Simulation summary

Q: What does PBEsol give for HfNbCN (space group P4/mmm)?
A: The DOS near E<sub>F</sub> (about ±0.2 eV) is 0.349 states/eV per atom and the mean Fermi speed is 7.995 10⁵ m/s.

Q: What does PBE give for NbWS4 (space group Cm) (on the lattice of NbWSe4)?
A: The calculated band-gap energy is 0.0 eV.

Q: What does PBEsol give for Zn<sub>2</sub>CdO<sub>3</sub> (space group Cm) ((001) in-plane biaxial strain of +3.6%)?
A: The strain energy per atom is 18.43 meV per atom and the average in-plane stress (tensile positive) is 6.286 GPa.

Q: What does MACE-MPA-0 (machine-learned potential) give for Cu4ICl3 (space group P-43m)?
A: The lowest optical phonon frequency at Γ (imaginary shown as negative) is 40.28 cm⁻¹.